r2SCAN+rVV10 run on t-phase HfO2 (space group P42/nmc), in-plane cell vectors of the polar phase's (001) plane scaled by 0% biaxial strain, own orientation of lowest energy finished: average Bader charge of Hf = 2.74 e, average Bader charge of O = -1.37 e
HSE06-D3//r2SCAN+rVV10 run on HfCl4 adsorbed on bare anatase TiO2(101), coverage 0.86 per nm², intact (remark: not checked against measurements) finished: E_slab+ads − E_slab − E_ads,free = -2.90 eV
HSE06 hybrid DFT run on O vacancy near the interface of amorphous Al2O3 on the (001) surface of bixbyite In2O3, 4.7 Å into the bixbyite In2O3 from interface 1, at a site bonded to 4 In (remark: one site in one model; one charge is only metastable; this method missed its lab check) finished: vertical level above valence band of bixbyite In2O3 (charge +1 to 0) = 3.10 eV, reorganization energy in the final charge state, q = +1 → 0 = 0.38 eV, vertical level above valence band of bixbyite In2O3 (charge 0 to +1) = 2.02 eV, reorganization energy in the final charge state, q = 0 → +1 = 0.70 eV, ΔQ between the relaxed geometries of charge states +1 and 0 = 3.4 amu^½ Å
LAK on r2SCAN geometries run on amorphous In-Ga-Zn-O (In:Ga:Zn = 1:1:4), O atom (bonded to 4 Zn; 3.38 Å from the defect) at interstitial H (charge +1; as a hydroxyl; nearest metals Zn at 2.3 Å, Zn at 2.5 Å, Zn at 2.5 Å, In at 2.6 Å and Ga at 2.7 Å) (remark: such values missed their lab check; a learned potential made the glass) finished: electric quadrupole coupling constant C_Q of the O-17 nucleus = -2.77 MHz
r2SCAN meta-GGA run on O-vacancy defect near the interface between SiO2 and Si(111), z = 3.8 Å into a-SiO2 (z = 0 at interface 2), bonding neighbors: 2 Si (remark: one site in one model; one charge is only metastable; the same calculation in HSE06 missed its lab check) finished: (+2/+1) charge transition level above the Si VBM = -0.12 eV, (+2/0) charge transition level above the Si VBM = -1.00 eV, (+1/0) charge transition level above the Si VBM = -1.88 eV
r2SCAN+rVV10 run on bare Cu(111), full inhibitor layer of phenylphosphonic acid (bound by PhPO3H2 → PC6H6O3* + ½ H2), 1.48 nm² cell, 4.7 molecules per nm² finished: widest pinhole diameter upon removal of the most weakly adsorbed molecule = 2.3 Å
r2SCAN+rVV10 run on clean (0001) surface of cobalt, HfCl4 adsorbed on a full inhibitor layer of aniline (bound by aniline → C6H6N* + ½ H2; 2.0 per nm²), 1.47 nm² supercell (remark: the inhibitors move aside, over an unknown barrier) finished: closest Hf···Co contact, Hf of the molecule to Co of the surface = 2.81 Å, shortest distance from the molecule's Hf to an inhibitor's N = 2.13 Å, precursor Hf height above the top non-hydrogen atom of the undisturbed layer = 0.5 Å, sum of the Bader net atomic charges over the adsorbed molecule = -0.34 e
r2SCAN ΔSCF on HSE06 geometries run on bilayer of a-Al2O3 on top of a-InGaZnO4, Ga atom (bonded to 1 N at 1.89 Å and 4 O at 1.91 to 2.15 Å; bonded to the added N; 1.0 Å into the amorphous InGaZnO4 from the interface) at an O vacancy with added N (charge -1; 0.1 Å into the amorphous InGaZnO4 from the interface) in a stack (remark: atoms' shifts narrowly missed their lab check; one small model of the interface; includes a wider rearrangement of the stack) finished: Ga 2p core-electron binding energy shift (ΔCEBE), zeroed at the interior average of the amorphous InGaZnO4 film without the defect = -0.34 eV
r2SCAN + Boltzmann transport with a constant mean free path run on orthorhombic Y3Os (Pnma), geometry optimized at the r²SCAN level, axis convention c < a < b (remark: this method missed its lab check; the bands' parts of the mean Hall coefficient nearly cancel, so unequal scattering could change even its sign) finished: ordinary R_H at 295 K (H ∥ a, low-field limit, negative if electron-like) = -0.693 ×10⁻¹⁰ m³/C, ordinary R_H (B ∥ b, B → 0, 295 K) = -12.5 ×10⁻¹⁰ m³/C, initial slope dρ_H/dB of the ordinary Hall resistivity at 295 K for B ∥ c (negative if electron-like) = -2.47 ×10⁻¹⁰ m³/C, orientationally averaged weak-field ordinary Hall coefficient at 295 K = -5.23 ×10⁻¹⁰ m³/C
ωB97M-V//ωB97X-D3(BJ) run on gas-phase dissociative ionization e⁻ + Y(iPr-fmd) → Y + iPr-fmd⁺ (rearranged) + 2 e⁻, iPr-fmd: N,N'-diisopropylformamidinato (remark: not checked against measurements; an atom's spin-orbit lowering may be too small) finished: minimum energy thermochemically required for the reaction at 0 K = 10.19 eV
r2SCAN meta-GGA run on Mn segregant at the coincidence interface between Ir(111) and β-Si3N4(0001), interfacial solute density of one atom per 1.60 nm², 25:3 surface cells in coincidence at 30°, Si3N4 side strained by 3.2% and 3.2% (remark: not checked against measurements; an idealized interface, with no sites tried inside the Si3N4; includes a transfer of charge that parted faces wouldn't have) finished: surface segregation energy, substitutional solute in bulk Ir to the Si3N4 fracture surface, negative if bound = 0.05 eV
PBE0-D3(BJ)//ωB97X-D3(BJ) run on dissociative attachment process e + POBr3 → O + PBr3⁻ in the gas phase (remark: not checked against measurements) finished: minimum energy thermochemically required for the reaction at 0 K = 3.25 eV
r2SCAN+rVV10 run on Nb,N-codoped monoclinic ZrO2 (P21/c) with Nb on 3.12% of cation sites and N on 1.56% of anion sites, relaxed lattice parameters and positions (zero stress), one Zr31NbO63N SQS, no configurational averaging (remark: not checked against measurements) finished: mean optical dielectric constant = 5.00
r2SCAN + Landauer transport run on (20-25)[1-210] symmetric tilt GB in hcp Ru (remark: this method missed its lab check; may not be converged) finished: specific resistance (resistance × area) = 0.455 fΩ m², mean probability of electron backscattering at the interface = 44.4 %, Landauer conductance per unit cross-sectional area = 0.9752 ×10¹⁵ S/m²
LC-ωPBE-D3(BJ)/SMD//B3LYP-D4 run on aqueous cleavage of the Si-Si bond of SiH(OH)-SiH2 in the ring SiH(OH)(SiH2)4 (a cluster model of amorphous silicon) by F⁻, microsolvated by 3 extra waters, 1 mol/L etchant, associative route (remark: this method missed its lab check) finished: Gibbs energy ΔG of the post-reactive complex relative to the reactants at infinite separation (25 °C) = -48.1 kJ/mol
LAK run on orthorhombic YPdSn (Pnma), at the r2SCAN equilibrium geometry, lattice constants ordered b < a < c finished: Sharvin conductance per unit area through the (111) plane = 0.429 ×10¹⁵ S/m²
HSE06//r2SCAN+rVV10 run on 4H-SiC(0001), with one H on each top Si atom, after adsorbing 2.0 HF per nm², 0.98 nm² cell (remark: a rebuilt layer, which a real surface needn't reach; on the hexagonally stacked one of this polytype's two terraces; r2SCAN+rVV10 missed its lab check on level shifts) finished: vacuum-level shift ΔE_vac from the unmodified surface, with the slab-interior potential as reference = 0.26 eV
r2SCAN meta-GGA run on nitrogen incorporated in place of oxygen in a low-density amorphous InGaZnO4 network (mass density 5.24 g/cm³), site: O, original bond lengths: O–Zn 2.02 and 2.04 Å, O–In 2.22 and 2.23 Å (remark: a learned potential made the glass; not checked against measurements, and a related check on crystals missed; one site in one model) finished: O-vacancy filling reaction energy vs. ½N2 (q_empty = 0, q_filled = -1, E_F at CBM, favorable below zero) = -0.19 eV, O-vacancy filling reaction energy vs. ½N2 (q_empty = +2, q_filled = -1, E_F at CBM, favorable below zero) = 0.10 eV
PBEsol (partly with r2SCAN force constants) + T-matrix and Boltzmann transport run on alpha-GaN, tin atom occupying a gallium lattice site, q = +1, without phonon-carrier scattering, orientational average (remark: the same calculation in r2SCAN missed its lab check on dopants that give free carriers; the defect's scattering is probably a little low) finished: defect concentration for a 10% reduction in lattice thermal conductivity at 300 K = 1.8e+19 per cm³, defect concentration for a 50% reduction in lattice thermal conductivity at 300 K = 2.7e+20 per cm³
optB86b-vdW on r2SCAN geometries run on hexagonal Hf (P63/mmc), vacancy-assisted ruthenium migration, substitutional on the Hf site, paired with V_Hf (remark: the same calculation in r2SCAN missed its lab check on differences between solutes) finished: diffusion activation energy at the equilibrium vacancy concentration = 2.98 eV, Q at fixed vacancy concentration = 0.66 eV
HSE06 hybrid DFT run on CuAu-I ordered InGaAs2 (P-4m2), gallium-on-arsenic antisite, total magnetic moment 0 μB for q = 0 and 1 μB for q = -1 (remark: such energies were too low in their lab check) finished: vertical excitation energy from the defect level to the CBM, initial charge state -1 = 0.24 eV, vertical optical emission energy, defect to valence band, charge -1 before capture = 0.39 eV
DFT-LDA run on polar orthorhombic (Pca21) Hf0.5Zr0.5O2, (111) film at -1% biaxial strain, one quasi-random Hf16Zr16O64 cell, uniform polarization reversal through the tetragonal structure (remark: not checked against measurements) finished: switching barrier E_b = 57.7 meV per formula unit, spontaneous polarisation along c, taken as half the switched charge = 58.7 μC/cm²
r2SCAN+rVV10 run on α-cristobalite SiO2(101) with 4.9 single silanols per nm², Hf atom (bonded to 4 O, and to O of the surface) of intact adsorbed Hf(OiPr)4, coverage 0.61 per nm² (remark: at best metastable, as a reacted form is lower) finished: shortest Hf–O bond = 1.91 Å, longest Hf–O bond = 2.02 Å, Hf(adsorbate)-O(surface) bond distance = 2.38 Å, height along the surface normal, measured from the adsorbate-free slab's topmost heavy atom = 2.2 Å
r2SCAN meta-GGA run on orthorhombic YPtSi (Pnma), at the r2SCAN equilibrium geometry, lattice constants ordered b < a < c finished: ⟨v_F⟩ = 5.85 ×10⁵ m/s
r2SCAN meta-GGA run on a-In-Ga-O (cation ratio In:Ga = 3:1), In atom (bonded to 6 O; 3.80 Å from the defect) at interstitial H (charge +1; as a hydroxyl; nearest metals Ga at 2.4 Å, In at 2.5 Å, Ga at 2.5 Å, In at 2.6 Å and In at 3.3 Å) (remark: such values missed their lab check, which had only other elements; a learned potential made the glass) finished: ¹¹⁵In quadrupolar coupling constant C_Q = -245 MHz, electric field gradient asymmetry parameter = 0.24
PBE0-D3(BJ) run on the gas-phase reaction Zn(OMe)2 → ZnH(OMe) + HCHO (remark: not checked against measurements) finished: ΔH_rxn at 298 K = 106.3 kJ/mol, ΔS(298 K, 1 bar) for the reaction = 147 J/(mol K)
r2SCAN meta-GGA run on amorphous In-Ga-Zn-O (In:Ga:Zn = 4:2:3), Zn atom (bonded to 4 O; 3.99 Å from the defect) at an O vacancy holding one H (charge -1; as H on metal; the missing O was bonded to 2 In and 2 Ga; nearest metals In at 1.5 Å, Zn at 1.7 Å, In at 2.3 Å, Ga at 2.8 Å and Ga at 3.7 Å) (remark: such values missed their lab check; a learned potential made the glass; metals trap two of the electrons, and in HSE06 such forms are almost never as stable as charge +1) finished: zinc-67 quadrupolar coupling C_Q = 24.4 MHz, electric field gradient asymmetry parameter = 0.86
DFT (PBEsol) run on anatase TiO2 with 2 La for Ti and 1 W for Ti in 8 formula units, lowest arrangement found, stress-free, space group P1, the ideal anatase cell's axes a ≤ b, single domain at 0 K and fixed strain (remark: the same calculation in r2SCAN+rVV10 missed its lab check; the anatase cell is probably only metastable; the anatase cell is partly reconstructed) finished: average static dielectric constant = 29.9, ε_a(0) = 45.0, zero-frequency dielectric constant for E ∥ b = 27.3, static dielectric constant along c = 17.2
r2SCAN+rVV10 run on clean Si(001)-(2×1) surface, ε_xx = ε_yy = +1.5%, reaction Pb (adatom) + Si (top layer) → Pb (top layer) + Si (adatom) (incorporation of an adatom), 2.44 nm² surface cell (remark: not checked against measurements) finished: energy change on incorporation (negative if favorable) = 0.30 eV
LAK with a full core hole on r2SCAN geometries run on amorphous In-Ga-Zn-O (In:Ga:Zn = 2:1:1), O atom (neighbours Zn at 1.92 Å (which has 4 O), Zn at 2.08 Å (4 O), In at 2.14 Å (5 O), In at 2.15 Å (5 O); 3.33 Å from the defect) at an O vacancy (charge +2; the missing O was bonded to 3 In and 1 Zn; nearest metals Zn at 2.1 Å, In at 2.2 Å, In at 2.8 Å, In at 2.9 Å and Ga at 3.1 Å), broadening of 1 eV, energy axis shifted so the ZnO peak matches experiment (remark: such values missed their lab check; a learned potential made the glass; includes a lasting rearrangement of the glass) finished: leading-edge position of the O K-edge XAS at σ_abs = 0.25 Mb = 531.40 eV, intensity-weighted mean energy of the O K-edge absorption (528–548 eV) = 538.60 eV, oxygen K-edge absorption peak energy (1st of 4 peaks) = 534.5 eV, E_peak (O K-edge XAS, 2nd of 4 peaks) = 539.1 eV, O K-edge photoabsorption peak location (no. 3 of 4) = 541.5 eV, energy of the 4th of 4 peaks in the oxygen K-edge X-ray absorption spectrum = 544.8 eV
r2SCAN-D4//ωB97X-D3(BJ) run on the gas-phase dissociation OsH → Os + H (remark: not checked against measurements) finished: bond dissociation energy at 0 K = 2.77 eV
HSE06 hybrid DFT run on beta-Si3N4 (P63/m), complex of the hydrogen interstitial and a titanium atom occupying a silicon lattice site, charge -2, spin 1/2, about Cs symmetry, nucleus: N with 2 Si at 1.62 to 1.67 Å and 1 Ti at 1.98 Å, 1.98 Å from the atom with the most spin, mean of 2 alike finished: ¹⁴N Fermi contact hyperfine constant = -2.81 MHz, axial part b of the ¹⁴N hyperfine interaction (A∥ = a_iso + 2b) = 1.32 MHz, C_Q(¹⁴N) = 1.21 MHz, asymmetry parameter η = 0.57, Voronoi spin population of the atom = 0.032 electrons, PAW-sphere s spin population of the atom = -0.001 electrons